DFT results

| Formula | Space group | Theory | Theoretical minimum direct band gap [eV] |
|---|---|---|---|
| GaAlN2 | P3m1 | HSE06@PBE | 4.101 |